Calculated properties

orthorhombic Ag₂GeSTe₂ (100) surface [Cmc2₁], 19.5 Å thick film / r²SCAN / calculated smallest direct gap: 0.536 eV
hexagonal Ti₃SiN₂ [P6₃/mmc], neutral Oᵢ, calculated in a cell of 48 atoms / r²SCAN / largest shift of a host atom: 0.154 Å
trigonal BiSnCuCo (112̄0) surface [P3m1], 8.1 Å thick film / HSE12 / calculated band gap: 0.00 eV
monoclinic Cd₃SSeTe [Pm] / DD-RSH-CAM / calculated widest gap near the Fermi level: 1.534 eV / calculated gap between filled and empty levels: 1.534 eV
trigonal Mn₂PbCl₆ [P3̄1m] / LDA / largest spin moment on one atom: 4.768 μB
MgCdSn2O6 [R3] / GGA-PBEsol / volume: 12.1 Å³/atom
tetragonal Pt₂HfMgSb₂ [I4̄2d] / PET-MAD-S 1.6 (machine-learned potential) / bulk modulus: 110 GPa
tetragonal NiIr₂ (101) surface [I4/mmm], 10.4 Å thick film / mBEEF / work function: 5.06 eV